Computed values

Within HSE06, the (101) surface of AgCuGa2Se4 in I-4 (ending in Se over Ga, Se and Ga, from the bulk band edges) is found to have an E_vac − E_CBM of 4.55 eV.